First-principles data

amorphous In-Ga-O with In:Ga = 1:5, Ga atom (bonded to 4 O; 3.76 Å from the defect) at an O vacancy holding two H (charge +2; as one H on metal and a hydroxyl; the missing O was bonded to 3 Ga; nearest metals Ga at 1.9 Å, Ga at 1.9 Å, Ga at 3.1 Å, Ga at 3.8 Å and Ga at 3.9 Å) / r²SCAN (remark: such values missed their lab check; a learned potential made the glass; the sign means little, as η is near 1) / nuclear quadrupole coupling constant C_Q of ⁷¹Ga -18.4 MHz / electric field gradient asymmetry parameter 0.99
amorphous Ga2O3, Ga atom (neighbours O at 1.85, 1.87, 1.87 and 1.90 Å; nearest metal Ga at 2.97 Å; 2.41 Å from the defect) at interstitial H (charge +1; as a hydroxyl; nearest metals Ga at 2.4 Å, Ga at 2.7 Å, Ga at 3.1 Å, Ga at 3.3 Å and Ga at 3.3 Å) / r²SCAN (remark: such values missed their lab check; a learned potential made the glass) / nuclear quadrupole coupling constant C_Q of ⁷¹Ga 5.8 MHz / electric field gradient asymmetry parameter 0.35
amorphous oxide with a metal composition of In:Ga:Zn = 1:4:1, Ga atom (bonded to 4 O; 3.56 Å from the defect) at interstitial H (charge +1; as a hydroxyl; nearest metals Ga at 2.4 Å, Ga at 2.6 Å, In at 2.6 Å, Zn at 2.8 Å and In at 3.3 Å) / r²SCAN (remark: such values missed their lab check; a learned potential made the glass; includes a lasting rearrangement of the glass) / nuclear quadrupole coupling constant C_Q of ⁷¹Ga 14.6 MHz / electric field gradient asymmetry parameter 0.39
amorphous Ga-Zn-O with Ga:Zn = 5:1, Ga atom (bonded to 4 O at 1.83 to 1.93 Å), pristine, quenched model 8 / r²SCAN with semicore states (remark: such values missed their lab check; a learned potential made the glass; the sign means little, as η is near 1) / nuclear quadrupole coupling constant C_Q of ⁷¹Ga 20.2 MHz
amorphous Ga-Zn-O with Ga:Zn = 2:1, Ga atom (bonded to 5 O; 3.61 Å from the defect) at an O vacancy (charge 0; the missing O was bonded to 3 Ga; nearest metals Ga at 1.4 Å, Ga at 1.5 Å, Ga at 2.8 Å, Ga at 3.4 Å and Ga at 3.6 Å) / r²SCAN (remark: such values missed their lab check; a learned potential made the glass; includes a lasting rearrangement of the glass) / nuclear quadrupole coupling constant C_Q of ⁷¹Ga -15.3 MHz / electric field gradient asymmetry parameter 0.73
amorphous In-Ga-O with In:Ga = 1:2, Ga atom (bonded to 4 O at 1.79 to 1.91 Å), pristine, quenched model 4 / LAK on r²SCAN geometries (remark: such values missed their lab check; a learned potential made the glass) / nuclear quadrupole coupling constant C_Q of ⁷¹Ga 15.4 MHz